{"formula": "the reaction MoOBr2* → MoOBr* + Br* on Mo/N-terminated β-Mo2N(001)", "xc": "RPBE//rev-vdW-DF2", "remark": "this method puts whole depositions too far uphill", "reaction energy for separately adsorbed reactants and products [eV]": -0.80}
{"formula": "Si(100)-(2×1), with one NH2 and one H on each dimer, and every NH2 on the same side of the row", "case": "etch step (*Si)2(*SiH)Si(NH2) + HF(g) → (*Si)2SiF(NH2) + *SiH2 (HF breaking the Si-Si dimer bond), 1.18 nm² cell", "xc": "RPBE//r2SCAN+rVV10", "remark": "r2SCAN+rVV10 missed its lab check on barriers; a higher saddle may lie on the way", "E_act (adsorbed reactants → TS) [eV]": 1.83, "transition-state energy relative to the separated reactants [eV]": 1.32, "energy barrier for the reverse reaction [eV]": 2.16}
{"formula": "initially clean diamond(100)-(2×1) with symmetric dimers after adsorption of 1.0 O atoms per nm²", "case": "reaction O(g) → O(surface), surface area of 1.01 nm² per cell", "xc": "HSE06//r2SCAN+rVV10", "remark": "r2SCAN+rVV10 missed its lab check on metals; r2SCAN+rVV10's magnetism here may be an artefact", "average ΔE of reaction over the coverage range from zero to the present coverage [eV]": -5.00}
{"formula": "gas-phase reaction Hf(CH3O)3Cp + HOSiH2OSiH2OH → Hf(OSiH2OSiH2OH)(CH3O)2Cp + CH3OH", "case": "path: direct proton transfer from the second OH; second reactant: a molecular model of a pair of neighbouring silanols; surface modeled: silica", "xc": "transition-state theory with Eckart tunneling on PW6B95-D3(BJ)//ωB97X-D3(BJ)", "remark": "not checked against measurements; overstated, as the saddle lies below the reactants", "log10(k∞/cm³ molecule⁻¹ s⁻¹) at 100 °C": -11.7, "log10(k∞/cm³ molecule⁻¹ s⁻¹) at 200 °C": -13.1, "log10(k∞/cm³ molecule⁻¹ s⁻¹) at 300 °C": -14.0, "log10(k∞/cm³ molecule⁻¹ s⁻¹) at 400 °C": -14.6}